rev-vdW-DF2 gives O$_{2}$ adsorbed on the (10$\bar{1}$5) surface of Ru precovered with 2.4 Me-amd per nm² (1.69 nm² cell, Me-amd: N,N'-dimethylacetamidinate) (remark: an adsorbed state may be short-lived; it may split as it lands) a minimum adsorbate–surface O–Ru distance of 1.93 Å and an internal O-O bond length of the adsorbate of 1.46 Å.